1. GaAlBiSb (space group Cc): r²SCAN mean separation ⟨d⟩ between bismuth and its 4 closest neighbors 2.745 Å, mean separation ⟨d⟩ between antimony and its 4 closest neighbors 2.674 Å
2. Ga₂Al₂BiSb₃ (space group C2): r²SCAN mean separation ⟨d⟩ between bismuth and its 4 closest neighbors 2.734 Å, mean separation ⟨d⟩ between antimony and its 4 closest neighbors 2.672 Å